{"formula": "hexagonal Zr6VGa2", "sg": "P-62m, hexagonal", "xc": "MACE-MPA-0 (machine-learned potential)", "formation energy from the elements [eV per atom]": -0.26}
{"formula": "orthorhombic SrCaCo4Ga4", "sg": "F222, orthorhombic", "xc": "MACE-MPA-0 (machine-learned potential)", "formation energy from the elements [eV per atom]": -0.22}
{"formula": "monoclinic Nb3Rh7", "sg": "C2/m, monoclinic", "xc": "SevenNet-0 (machine-learned potential)", "formation energy from the elements [eV per atom]": -0.50}
{"formula": "monoclinic Bi4SeS3Cl4", "sg": "Pm, monoclinic", "xc": "r2SCAN+D4", "formation energy from the elements [eV per atom]": -0.83}